Simulation summary

baddeleyite (O₂Zr), C on the O site paired with Sc on the Zr site (C_O–Sc_Zr), charge +1, spin 1, on the O site with 3 Zr at a mean 2.09 Å, about C1 symmetry, nucleus: Zr with 6 O at 2.10 to 2.23 Å and 1 C at 2.37 Å, 2.37 Å from the atom with the most spin by DD-PBE0 on HSE06 geometries (remark: the isotropic part lacks core polarization) → ⁹¹Zr dipolar hyperfine term T (A∥ = a_iso + 2T) -6.03 MHz